Computed values

Calculations on interstitial Co in amorphous CaMgSi2O6 (ground-state site in each structural model, averaged over models) with DD-PBE0 on r2SCAN geometries (remark: not checked against measurements; a learned potential made the glass) yield a transition level above valence band (+3/+2) of 1.89 eV and a transition level above valence band (+2/+1) of 5.51 eV.
Calculations on a Ga atom (bonded to 4 O; 3.94 Å from the defect) at an O vacancy holding two H (charge 0; as two H on metals; the missing O was bonded to 2 Ga and 1 Zn; nearest metals Ga at 1.7 Å, Ga at 1.9 Å, Zn at 3.4 Å, In at 3.9 Å and Ga at 4.1 Å) in low-density a-InGaZnO4 (ρ = 5.24 g/cm³) with r2SCAN (remark: not checked against measurements; a learned potential made the glass; with the core hole its sign may differ) yield an initial-state Ga 1s binding-energy shift (relative to its element's mean in the defect-free film) of 0.30 eV and an initial-state Ga 1s binding-energy shift (relative to the same atom without the defect) of -0.02 eV.